First-principles data

According to r2SCAN+rVV10, IrSrBa2 in Cmcm has a local magnetic moment on Ir of 0.04 μB.
At the r2SCAN level, In2PtNi2Sc5 in P4/mbm shows a ΔEf of -0.65 eV atom⁻¹.
According to r2SCAN, AlZnHf6 in P4/mmm has an average Bader volume per Hf atom of 19.6 Å³, an average Bader volume per Zn atom of 20.8 Å³ and an average Bader volume per Al atom of 21.2 Å³.
According to HSE06, Cu6KCl12 in R-3 has a computed band gap of 0.00 eV.
At the r2SCAN level, RhRuPuLi in F-43m shows an ε2^inter(3 eV) of 20 and an ε2^inter(5 eV) of 11.
According to r2SCAN, PtMgP in Pmc2_1 has a ΔEf of -0.80 eV atom⁻¹.
According to r2SCAN+rVV10, ordered Sn0.75Ge0.25Se in P2/c has an avg. Bader charge (Sn) of 0.92 e, an avg. Bader charge (Ge) of 0.70 e and an avg. Bader charge (Se) of -0.86 e.
At the r2SCAN+rVV10 level, SrRb2I3Br in Immm shows a me* of 0.37 m₀.
At the r2SCAN level, Ga7Rh12Ca5 in R-3m shows a number of 4d electrons per rhodium atom in filled states of 8.5, a DOS-weighted average of E − EF over occupied Rh 4d states of -2.09 eV, a number of 4s electrons per gallium atom in filled states of 1.2, a DOS-weighted average of E − EF over occupied Ga 4s states of -6.84 eV, a number of 4p electrons per gallium atom in filled states of 2.1 and a DOS-weighted average of E − EF over occupied Ga 4p states of -3.17 eV.
According to HSE06, MnPb2I6 in P-31m has a largest unsigned sphere-projected magnetic moment among manganese sites of 4.65 μB.
At the r2SCAN+rVV10 level, BiInTl in P-6m2 shows a density of states at the Fermi level of 0.44 per eV per atom.
At the r2SCAN level, Zr10BSb6 in P-31m shows a Zr–B nearest-neighbor distance of 2.45 angstrom, a Zr–Zr nearest-neighbor distance of 2.90 angstrom and a Zr–Sb nearest-neighbor distance of 2.91 angstrom.
At the r2SCAN level, ZrScSe3 in C2/m shows a reflectance (λ = 450 nm) of 34 %, a reflectance (λ = 550 nm) of 29 %, a reflectance (λ = 633 nm) of 22 % and a reflectance (λ = 650 nm) of 21 %.
According to r2SCAN, Tb4N2Se3 in C2/m has a 44 component of the elastic stiffness tensor in Voigt notation of 45.3 GPa, a 55 component of the elastic stiffness tensor in Voigt notation of 24.0 GPa, a 66 component of the elastic stiffness tensor in Voigt notation of 59.4 GPa, a 15 component of the elastic stiffness tensor in Voigt notation of -16.7 GPa, a 25 component of the elastic stiffness tensor in Voigt notation of -9.1 GPa and a 35 component of the elastic stiffness tensor in Voigt notation of -6.6 GPa.
According to r2SCAN, SmRu2 in Fd-3m has a local magnetic moment on Sm excluding 4f moments of -0.04 μB and a local magnetic moment on Ru excluding 4f moments of 0.20 μB.
At the r2SCAN level, Ni3VTi4 in P4/mmm shows an average Bader volume per Ti atom of 10.8 Å³, an average Bader volume per V atom of 17.1 Å³ and an average Bader volume per Ni atom of 17.0 Å³.